antipolar o-ZrO2 (Pbca) with 6.25% Er cation substitution compensated by 1.56% vacancies on the O sublattice, clamped to the polar phase's (111) plane at 0% biaxial strain, in its own lowest orientation, one quasi-random Zr30Er2O63 cell
functional: DFT-LDA
remark: not checked against measurements
shortest edge of the pseudocubic cell: 5.007 Å
middle edge of the pseudocubic cell: 5.061 Å
longest edge of the pseudocubic cell: 5.216 Å

antipolar orthorhombic (Pbca) HfO2 with In on 6.25% of the cation sites and compensating vacancies on 1.56% of the O sites, clamped to the polar phase's (111) plane at -2% biaxial strain, in its own lowest orientation, one quasi-random Hf30In2O63 cell
functional: r²SCAN+rVV10
remark: not checked against measurements
shortest edge of the pseudocubic cell: 4.970 Å
middle edge of the pseudocubic cell: 5.012 Å
longest edge of the pseudocubic cell: 5.189 Å

polar orthorhombic (Pca21) ZrO2 with N on 3.12% of the anion sites and compensating vacancies on 1.56% of the O sites, clamped to the polar phase's (111) plane at -2% biaxial strain, in its own lowest orientation, Zr32O61N2 cell
functional: r2SCAN meta-GGA
remark: not checked against measurements
shortest edge of the pseudocubic cell: 5.052 Å
middle edge of the pseudocubic cell: 5.084 Å
longest edge of the pseudocubic cell: 5.235 Å

ZrO2:V,N (antipolar Pbca, V = 3.12% of cations, N = 1.56% of anions), stress-free, one quasi-random Zr31VO63N cell
functional: r2SCAN meta-GGA
remark: not checked against measurements
shortest edge of the pseudocubic cell: 5.034 Å
middle edge of the pseudocubic cell: 5.091 Å
longest edge of the pseudocubic cell: 5.261 Å

antipolar orthorhombic (Pbca) ZrO2 with Se on 3.12% of the anion sites, stress-free, Zr32O62Se2 cell
functional: DFT-LDA
remark: not checked against measurements
shortest edge of the pseudocubic cell: 5.032 Å
middle edge of the pseudocubic cell: 5.058 Å
longest edge of the pseudocubic cell: 5.253 Å

(Ba, Ta)-codoped t-HfO2 (P42/nmc) with dopants on 6.25% and 12.5% of cation sites, respectively, stress-free, one quasi-random Hf26Ta4Ba2O64 cell
functional: DFT-LDA
remark: not checked against measurements; the tetragonal cell is distorted, and is tetragonal only on average
shortest edge of the pseudocubic cell: 5.056 Å
middle edge of the pseudocubic cell: 5.094 Å
longest edge of the pseudocubic cell: 5.142 Å